DFT results

With r2SCAN+rVV10, we obtain for scandium replacing aluminum paired with a vacancy of nitrogen at the 180-degree domain wall on (10$\bar{1}$0) in wurtzite AlN (IDB*, zigzag orientation, q = +1, defect components at r$_{1}$ = (0.333, 0.667, 0) and r$_{2}$ = (-0.333, 0.333, 0) (non-polar parent cell), wall cross-section 185 Å² per defect) a smallest Sc bond length, most stable domain-wall configuration of 2.01 Å, a Bader charge on Sc at the lowest-energy domain-wall site of 1.80 e, a shortest scandium bond in the energetically preferred domain of 2.02 Å and a net Bader charge of Sc in the lower-energy domain of 1.79 e.

Calculations on Sc in place of Hf at the 180° domain wall on (100) in polar orthorhombic (Pca21) HfO2 (with the tetragonal pattern reversed and the polar layers in register, charge -1, defect at (0, 0, 0) of the non-polar parent's cell, one defect per 51 Å² of wall) with r2SCAN+rVV10 yield a smallest Sc bond length, most stable domain-wall configuration of 2.04 Å, a Bader charge on Sc at the lowest-energy domain-wall site of 2.12 e, a shortest scandium bond in the energetically preferred domain of 2.05 Å and a net Bader charge of Sc in the lower-energy domain of 2.14 e.